Computed values

HSE06 ΔSCF on r2SCAN geometries gives Ca on Hf's site next to W on Hf's site in monoclinic HfO2 [P21/c] (charge 0, atom: Ca with 7 O at 2.19 to 2.42 Å, part of the defect) (remark: such values missed their lab check, which had only other elements) a Ca 2p BE shift referenced to the calcium-on-hafnium defect with charge -2 of 0.67 eV.